{"compound": "slab of hexagonal wurtzite Al0.86B0.14N(0001) in contact on both sides with the (0001) surface of short-circuited titanium electrodes", "system": "single-domain film 8 cation planes thick, less abundant cation ordered in zigzag chains, hexagonal close-packed titanium strained to match the film", "method": "r2SCAN+rVV10", "remark": "this method missed its lab check; an electrode reconstructed; an interface reacted; includes any change in the interface's bonding", "change in electron Schottky barrier height on polarization reversal (P away from minus toward the electrode) [eV]": 0.00, "effective interfacial screening length [Å]": 0.000}